Computed values

According to r2SCAN meta-GGA, Al2TeSe4 [I4/m] has an E_form of -0.73 eV per atom.
At the optPBE-vdW level, Ga3Mn8Ge [Amm2] (remark: doubtful: it includes the strain energy of another functional's geometry) shows an E_form of 0.14 eV per atom.
According to HSE06 hybrid DFT, SnTiZr [I4/mmm] (remark: doubtful: it includes the strain energy of another functional's geometry) has an E_form of -0.57 eV per atom.
According to DFT-LDA, Ir8AgPtCu2 [Imm2] (remark: doubtful: it includes the strain energy of another functional's geometry) has an E_form of 0.25 eV per atom.